According to HSEsol+SOC, Zr<sub>5</sub>Ru<sub>4</sub>In (P4/mmm) (remark: doubtful) has an average DOS within approximately ±0.2 eV of the Fermi level of 0.208 states/eV per atom. According to HISS+SOC, YPdAl<sub>5</sub> (P4/mmm) (uniaxial strain ε = +1% along [100]) has an average DOS within approximately ±0.2 eV of the Fermi level of 0.259 states/eV per atom. At the PBEsol level, Al<sub>5</sub>N<sub>2</sub>Sb<sub>3</sub> (Cm) shows an average DOS within approximately ±0.2 eV of the Fermi level of 0.238 states/eV per atom. At the r2SCAN+D3(BJ) level, CdHgTe2 (P4/mmm) shows an average DOS within approximately ±0.2 eV of the Fermi level of 0.441 states/eV per atom and an average Fermi velocity of 6.192 10⁵ m/s. At the WC level, PdCu4 (Immm) shows an average DOS within approximately ±0.2 eV of the Fermi level of 0.325 states/eV per atom. According to TPSS, WNi<sub>3</sub> (Pm-3n) has an average DOS within approximately ±0.2 eV of the Fermi level of 0.271 states/eV per atom. At the HSE06 level, LaPd<sub>2</sub> (Fd-3m) shows an average DOS within approximately ±0.2 eV of the Fermi level of 0.268 states/eV per atom. At the HSE06 level, In<sub>2</sub>AlAs<sub>2</sub>Sb (P-3m1) (under biaxial strain of -1.5% in the (0001) plane, other dimensions fixed) shows an average DOS within approximately ±0.2 eV of the Fermi level of 0.348 states/eV per atom. According to PBEsol, Ru2Pt7 (P-31m) has an average DOS within approximately ±0.2 eV of the Fermi level of 1.460 states/eV per atom, a G<sub>VRH</sub> of 107.4 GPa, an E<sub>Hill</sub> of 287.9 GPa, an elastic modulus C<sub>11</sub> of 447.2 GPa, an elastic modulus C<sub>12</sub> of 243.1 GPa and an elastic modulus C<sub>13</sub> of 209.9 GPa. At the revTPSS level, NbWCo4 (F-43m) shows an average DOS within approximately ±0.2 eV of the Fermi level of 1.434 states/eV per atom, a spin polarization P close to the Fermi level of -21.26 % and a largest single-site spin moment (m<sub>max</sub>) of 1.196 μ_B. At the LDA level, CsMoSO<sub>6</sub> (P312) shows an average DOS within approximately ±0.2 eV of the Fermi level of 0.294 states/eV per atom, a spin polarization P close to the Fermi level of 7.48 % and a largest single-site spin moment (m<sub>max</sub>) of 0.125 μ_B. According to PBEsol, Pt<sub>3</sub>PdFe<sub>4</sub> (P4mm) has an average DOS within approximately ±0.2 eV of the Fermi level of 0.768 states/eV per atom, a spin polarization P close to the Fermi level of -45.79 %, a largest single-site spin moment (m<sub>max</sub>) of 2.874 μ_B, an E<sub>MCA</sub> (positive: easy axis, negative: easy plane) of 0.981 meV atom⁻¹, a K<sub>MCA</sub> (> 0 for an easy axis) of 11.77 MJ/m³ and an orbital magnetic moment of the most magnetic element of 0.065 μ_B. At the r²SCAN level, Rh<sub>5</sub>Ni<sub>3</sub> (I-4m2) shows an average DOS within approximately ±0.2 eV of the Fermi level of 1.069 states/eV per atom, a spin polarization P close to the Fermi level of -20.67 % and a largest single-site spin moment (m<sub>max</sub>) of 0.953 μ_B. At the r²SCAN level, V<sub>3</sub>Fe (Pm-3n) (at the lattice parameters of V<sub>3</sub>Rh) (remark: doubtful) shows an average DOS within approximately ±0.2 eV of the Fermi level of 0.925 states/eV per atom. According to r²SCAN, Sc<sub>3</sub>Pt<sub>2</sub>Ga (Immm) (under biaxial strain of +1% in the (010) plane, other dimensions fixed) has an average DOS within approximately ±0.2 eV of the Fermi level of 0.496 states/eV per atom, an energy relative to the unstrained structure of 2.720 meV atom⁻¹ and an average of the two in-plane principal stresses (tension taken as positive) of 2.473 GPa. At the PBEsol level, Fe<sub>5</sub>Pt<sub>4</sub>Pd (Pmmm) shows an average DOS within approximately ±0.2 eV of the Fermi level of 0.641 states/eV per atom, a spin polarization P close to the Fermi level of -39.76 % and a largest single-site spin moment (m<sub>max</sub>) of 2.873 μ_B.